Q: What does PBEsol ΔSCF on HSE06 geometries give for a Si atom (bonded to 3 O at 1.63 to 1.65 Å and 1 B at 2.02 Å; bonded to the added B; 0.3 Å into the Si from the interface) at a Si dangling bond (backed by three Si, a model of the Pb1 centre) with B in place of the Si (charge -1; spin moment 1 μB; 1.0 Å into the Si from the interface) in a stack of SiO$_{2}$ film on the Si(001) substrate (remark: atoms' shifts narrowly missed their lab check; one small model of the interface; the mean of any spin-split line; the frozen core made Si's shifts 12% too large in test molecules)?
A: The core-level Si 2p binding-energy shift (relative to the same atom without the defect) is -0.80 eV.

Q: What does PBEsol ΔSCF on HSE06 geometries give for a Si atom (bonded to 2 O at 1.76 to 1.79 Å, 1 C at 1.81 Å and 1 Si at 2.31 Å; 2.6 Å from the defect's centre; 0.8 Å into the amorphous SiO2 from the interface) at Si on C's site (charge +2; 0.3 Å into the 4H-SiC from the interface) in a stack of heterostructure of SiO$_{2}$ on 4H-SiC with (11$\bar{2}$0) substrate orientation (remark: atoms' shifts narrowly missed their lab check; one small model of the interface; includes a wider rearrangement of the stack; atoms move off their sites; the frozen core made Si's shifts 12% too large in test molecules; not converged with the cell's size)?
A: The core-level Si 2p binding-energy shift (relative to the same atom without the defect) is 1.44 eV and the initial-state part of the Si 2p shift (relative to the same atom without the defect) is 1.41 eV.

Q: What does r2SCAN ΔSCF on HSE06 geometries give for a Si atom (bonded to 3 O at 1.63 to 1.65 Å and 1 Si at 2.36 Å; 1.5 Å from the defect's centre; 4.3 Å into the amorphous SiO2 from the interface at the N face (000-1) of GaN) at an O vacancy (charge 0; 4.1 Å into the amorphous SiO2 from the interface at the N face (000-1) of GaN) in a stack of SiO$_{2}$ on polar GaN surfaces (remark: atoms' shifts narrowly missed their lab check; one small model of the interface; the frozen core made Si's shifts 12% too large in test molecules)?
A: The core-level Si 2p binding-energy shift (relative to the mean line inside the amorphous SiO2 without the defect) is -0.89 eV.